crystal; case; functional; remark; thermodynamic energy threshold E_thr at 0 K [eV]
the gas-phase dissociative electron attachment e⁻ + B(vinyl)Cl2 → BCl2⁻ + C2H3; -; PBE0-D3(BJ)//ωB97X-D3(BJ); not checked against measurements; 3.69
gas-phase dissociative electron attachment e⁻ + MoO(OEt) → MoO⁻ + OEt; -; CCSD(T)//ωB97X-D3(BJ); "not checked against measurements; some of this molecule's thresholds have a large triples correction; a ground state's spin is unsure; a structure keeps a stray imaginary mode"; 3.40
gas-phase dissociative electron attachment e⁻ + Sn(iPr)(NMe2)2 → Sn(iPr)(NMe2) + NMe2⁻; -; PBE0-D3(BJ)//ωB97X-D3(BJ); not checked against measurements; 0.70
the gas-phase dissociative ionization e⁻ + BBr → B⁺ + Br + 2 e⁻; -; B2GP-PLYP-D3(BJ)//ωB97X-D3(BJ); not checked against measurements; 12.73
gas-phase DI channel e⁻ + CrO2F → 2e⁻ + CrOF⁺ + O; -; r2SCAN-D4//ωB97X-D3(BJ); not checked against measurements; 14.51
gas-phase dissociative electron attachment e⁻ + c-C3F6 → C3F5 (SMILES F[C]1C(F)(F)C1(F)F) + F⁻; parent molecule: hexafluorocyclopropane; r2SCAN-D4//ωB97X-D3(BJ); not checked against measurements; 1.53
the gas-phase dissociative electron attachment e⁻ + PH2Br → PHBr + H⁻; -; ωB97M-V//ωB97X-D3(BJ); not checked against measurements; 2.52
gas-phase DI channel e⁻ + GaI2 → 2e⁻ + GaI⁺ + I; -; CCSD(T)//ωB97X-D3(BJ); not checked against measurements; 10.06
gas-phase dissociative electron attachment e⁻ + Ti(NMe2)3 → Ti(NMe2)2 + NMe2⁻; -; ωB97M-V//ωB97X-D3(BJ); not checked against measurements; 3.10
dissociative electron capture by gaseous GeBrI to give GeBr⁻ and atomic iodine; -; ωB97M-V//ωB97X-D3(BJ); not checked against measurements; 1.30
gas-phase dissociative ionization e⁻ + Si(O)HMe → SiHMe⁺ + O + 2 e⁻; -; CCSD(T)//ωB97X-D3(BJ); not checked against measurements; 14.82
the gas-phase dissociative ionization e⁻ + SbHBr → SbH⁺ + Br + 2 e⁻; -; PBE0-D3(BJ)//ωB97X-D3(BJ); not checked against measurements; 11.40
gas-phase electron-impact dissociative ionization CH3Br + e⁻ → Br⁺ + CH3 + 2e⁻; -; CCSD(T)//ωB97X-D3(BJ); -; 14.57
gas-phase dissociative ionization e⁻ + GaMe2(NH3) → GaMe(NH3)⁺ + CH3 + 2 e⁻; -; B2GP-PLYP-D3(BJ)//ωB97X-D3(BJ); not checked against measurements; 8.21
gas-phase ion-pair formation e⁻ + MgCl(OSiMe3) → MgCl⁻ + OSiMe3⁺ (rearranged) + e⁻; -; PBE0-D3(BJ)//ωB97X-D3(BJ); not checked against measurements; 9.19
gas-phase ion-pair formation e⁻ + HfMeCl3 → HfMeCl2⁺ + Cl⁻ + e⁻; -; CCSD(T)//ωB97X-D3(BJ); not checked against measurements; 9.17